trigonal S1 Se3 W2 (space group P-3m1), P-3m1 order with 5% unlike pairs by rev-vdW-DF2 => energy per atom referenced to the P-3m1-ordered phase with 20% unlike pairs 0.130 meV per atom